We ran r2SCAN+rVV10 on HfRh3B (space group Pm-3m) and found that its K_0 is 250 GPa. We ran r2SCAN+U, at the ground state's structure on Sr2AlO3F (space group P4/nmm) and found that its estimated depth of the Ce³⁺ 5d level below the conduction band edge is 0.55 eV. We ran r2SCAN+rVV10 on the scandium iridium sulfide Sc7Ir2S2 (space group Imm2, No. 44) and found that its modulus of rigidity is 46 GPa and its Young modulus is 120 GPa. When the cadmium beryllium selenide Cd3BeSe4 (space group I-42m, No. 121) is calculated with HSE06 hybrid DFT, the calculated bandgap is 2.0 eV.